Simulation summary

[DFT-r2SCAN] NbZr [P4/nmm]: stiffness matrix element C11 = 197 GPa, stiffness matrix element C12 = 75.5 GPa, stiffness matrix element C13 = 87.0 GPa, stiffness matrix element C33 = 161 GPa, stiffness matrix element C44 = 12.0 GPa, stiffness matrix element C66 = 29.6 GPa
[r²SCAN+U] Fe3(BO3)F3 [P63/m]: NN B–O separation = 1.39 Å, NN Fe–F separation = 1.98 Å
[DFT-r2SCAN] Na6Cu9P8O32 [P-1]: μ_0M_s = 0.019 T
[DFT-r2SCAN] CaSc2Pd3 [P4/mmm]: reflectance at 450 nm = 38 %, reflectance at 550 nm = 47 %, reflectance at 633 nm = 58 %, reflectance at 650 nm = 62 %